r2SCAN gives Ca<sub>2</sub>GeP<sub>2</sub>(100) surface (#36) (7.6 Å film) a surface energy of 0.8 J/m2.
r2SCAN predicts that CdIn<sub>2</sub>GeSe<sub>4</sub> (#121) has a volume of 27 Å³/atom.